According to r2SCAN on HSE06 geometries, a Mo-on-Hf substitution (Mo_Hf) in m-HfO₂ (charge -3, spin 1/2, about C1 symmetry) (remark: this charge is never the stable one) has a N↑ − N↓ summed over all Hf atoms of -0.11 electrons, a N↑ − N↓ summed over all Mo atoms of 0.98 electrons and a N↑ − N↓ summed over all O atoms of 0.13 electrons.